First-principles data

compound, space group, theory, bulk modulus [GPa]
VW2B4, Immm, DFT (r2SCAN), 327